Computed values

imidazole adsorbed on bare θ-TaN(0001), ending in Ta (non-dissociative adsorption, θ = 1.12 nm⁻²) was studied in r2SCAN+rVV10 (remark: the surface is metastable, as it has a lower form), where its d_min(C_ads-Ta_surf) equals 2.31 Å, its d_min(N_ads-Ta_surf) equals 2.06 Å, its largest Δr(C–C) upon adsorption equals 0.164 Å, its largest-magnitude change in C-N bond length on adsorption (signed) equals 0.135 Å and its largest-magnitude change in C-H bond length on adsorption (signed) equals 0.035 Å.
[Ni(C7H4O3)(H2O)4] dissolved in water (octahedral, triplet, ligand bound by 1 carboxyl O and 1 phenolic O; ligand, in any protonation state: salicylate) was studied in B3LYP-D4/C-PCM with no outer waters, where its r(O–H) for the most positive H equals 0.971 Å, its zero-point vibrational energy equals 511.0 kJ mol⁻¹ and its number of atoms directly bonded to the nickel atom equals 6.
Within r2SCAN+rVV10, a 4-atom Cu cluster on β-Si3N4(10-10) with 4.5 NH2 and 4.5 NH per nm² (lowest heaped or upright form) (remark: may include a change of the surface itself; an atom lies within the surface) is found to have a r_min(Cu-Cu) within the cluster of 2.27 Å, a minimum distance to surface N atoms of 1.95 Å, a net atomic charge summed over the cluster, Bader method of -0.09 e, a cluster-projected net spin moment, Hirshfeld scheme of 0.0 μB and a cluster–support adhesion energy, E_adh (gas-phase cluster fixed in the adsorbed geometry as reference, positive for binding) of 3.61 eV.
Within HSE06 on r2SCAN geometries (VASP), B substituting for Si at an extrinsic stacking fault (ESF) on (111) in silicon (#227) (q = -1, with respect to the same defect in the bulk) (remark: not checked against measurements) is found to have a site energy ΔE in a cubic (ABC) stacking environment, 1.2 Å from the central plane of the planar defect of 0.010 eV, an E_seg (hexagonal stacking, 2.0 Å from the fault midplane) of 0.038 eV and a site energy ΔE in a cubic (ABC) stacking environment, 5.1 Å from the central plane of the planar defect of 0.008 eV.
the gas-phase dissociative electron attachment e⁻ + ZnCl(OCH2CF3) → Zn(OCH2CF3)⁻ + Cl was studied in B2GP-PLYP-D3(BJ)//ωB97X-D3(BJ) (remark: not checked against measurements), where its thermodynamic threshold energy at 0 K equals 2.34 eV.
The reaction SiMe3(NMe2) → C5H14NSi* + H* (by C-H scission; SiMe3(NMe2) = (dimethylamino)trimethylsilane) on amorphous RuO2 film on Ru(0001) bearing 3.8 OH/nm² (model of the native oxide on Ru) (in-plane cell area 1.57 nm²) was studied in optB88-vdW//r2SCAN+rVV10 (remark: not checked against measurements; its electronic state is in doubt; one patch of a glass that a learned potential made), where its reaction energy from the separated reactants to the adsorbed products equals -2.14 eV.
Within rev-vdW-DF2, the reaction Sc(acac)3* → Sc(acac)2* + acac* on Sc/Si-terminated ScSi(010) (axes c < a < b) (acac: acetylacetonate) (remark: this method puts whole depositions too far uphill; the program warned about an electronic state) is found to have a reaction energy with each species adsorbed separately of -0.85 eV.
The etch step (*Si)Si(OH)3 + H2O(g) → *SiH + Si(OH)4(g) (H2O breaking the last Si-Si back bond; once the site has reacted with 2 H2O) on (2×1) Si0.5Ge0.5(100) with one hydrogen atom chemisorbed on each atom of the surface dimers (Si center with initial d(Si–O) = 1.63, 1.64, 1.65 Å and d(Si–Si) = 2.36 Å, breaking the 2.36 Å bond, cell area 1.22 nm²) was studied in transition-state theory on rev-vdW-DF2//r2SCAN+rVV10 (remark: r2SCAN+rVV10 missed its lab check on barriers; one random arrangement of the alloy), where its log10 of the reaction rate per free site in s⁻¹ from the gas phase at 1 Torr and 25 °C equals -15.7, its log10 of the reaction rate per free site in s⁻¹ from the gas phase at 1 Torr and 250 °C equals -8.3, its log10 of the reaction rate per free site in s⁻¹ from the gas phase at 1 Torr and 600 °C equals -4.3, its log10 k (k in s⁻¹, reaction from the adsorbed state, 25 °C) equals -11.8, its log10 k (k in s⁻¹, reaction from the adsorbed state, 250 °C) equals -1.8 and its log10 k (k in s⁻¹, reaction from the adsorbed state, 600 °C) equals 3.4.
CHNH2* dissociation to CNH2* + H* on Si-terminated IrSi(011) (cell axes ordered b < a < c) was studied in harmonic transition-state theory on optB88-vdW//rev-vdW-DF2 (remark: the same calculation in rev-vdW-DF2 missed its lab check on barriers), where its decadic logarithm of the forward rate coefficient in s⁻¹ at 200 °C equals 2.8, its decadic logarithm of the forward rate coefficient in s⁻¹ at 300 °C equals 4.8, its decadic logarithm of the forward rate coefficient in s⁻¹ at 400 °C equals 6.2 and its log10(k_rev/s⁻¹) at 300 °C, per site at unit coverages equals 4.5.
Pt in place of one Rh atom in the top plane of the Rh(100) surface was studied in rev-vdW-DF2 (remark: this method missed its lab check on pure metals), where its formation energy of substitutional Pt on the Rh site (referenced to the elemental solids) equals -0.38 eV and its E_seg (vs. equivalent site 3.7 Å deep, negative when this site is preferred) equals -0.31 eV.
Within r2SCAN+rVV10, the band of the bend of OH bonded to two Al (mixed with the rock of CH3 bonded to Si; the 2nd highest in wavenumber of 3 such; 2 modes per cell) at the reacting site after the step O-H* + SiMe3Cl → O-SiMe3* + HCl on hydroxyl-terminated α-Al2O3(0001) (15.3 μ-OH/nm²) (1.4 nm² per periodic cell) (remark: such values missed their lab check in r2SCAN+rVV10; the product may have lower forms) is found to have a min. harmonic freq. in the band of 844 cm^-1, a harmonic wavenumber of the highest mode in the band of 868 cm^-1, a harmonic vibrational frequency for an electric field normal to the surface of 868 cm^-1 and a harmonic IR band position for light polarized parallel to the surface of 853 cm^-1.
a free-standing (100) film of 6 cation layers cut from monoclinic (P21/c) Hf0.5Zr0.5O2 (Hf and Zr in alternate planes, with 1 × (3 O replaced by 2 N) on each face per 27 Å² cell) was studied in one-shot HSE06 on r2SCAN+rVV10 orbitals and geometries (remark: not checked against measurements; the k-mesh can miss a band edge), where its ionisation energy I (mean of top and bottom faces) equals 6.22 eV, its E_vac − E_CBM averaged over both faces equals 2.37 eV and its calculated VBM–CBM gap (counting any surface states) equals 3.9 eV.
the gas-phase dissociative ionization e⁻ + Ni(MeCp)F → Ni(MeCp) + F⁺ + 2 e⁻ was studied in r2SCAN-D4//ωB97X-D3(BJ) (remark: not checked against measurements), where its thermodynamic threshold energy at 0 K equals 23.12 eV.
Substitutional boron on the zirconium site in t-zirconium dioxide (Δμ_B = 0 eV, Δμ_Zr = 0 eV, relative to the elemental phases) was studied in r2SCAN with HSE06 band edges (remark: not checked against measurements), where its formation energy (charge +3, Fermi level at VBM) equals 2.40 eV, its formation energy (charge +2, Fermi level at VBM) equals 4.06 eV, its formation energy (charge +1, Fermi level at VBM) equals 5.83 eV, its formation energy (charge -1, Fermi level at VBM) equals 8.88 eV and its formation energy for EF in the middle of the band gap equals 6.02 eV.
Within r2SCAN-D4//ωB97X-D3(BJ), the abstraction SiBr4(g) + SiH3(g) → SiBr3(g) + SiH3Br(g) (remark: the same calculation in ωB97M-V missed its lab check on activation energies) is found to have a ΔH‡ (298 K, doublet path, vs. separated reactants) of 13.4 kJ mol⁻¹.
Within harmonic transition-state theory on RPBE//rev-vdW-DF2, the reaction Ti(NH2)CpCl* → Ti(NH2)(Cp)* + Cl* on N/Ti-terminated TiN(100) is found to have a decadic logarithm of the forward rate coefficient in s⁻¹ at 200 °C of 5.5, a decadic logarithm of the forward rate coefficient in s⁻¹ at 300 °C of 6.9, a decadic logarithm of the forward rate coefficient in s⁻¹ at 400 °C of 7.8 and a log10(k_rev/s⁻¹) at 300 °C, per site at unit coverages of 10.6.